First-principles data

Crystal; Symmetry; Theory; Bulk modulus B [GPa]
triclinic B5P2AsSb2; P1; HSE03; 138
trigonal Ag2Cu5Al5; P3m1; DFT (PBEsol); 117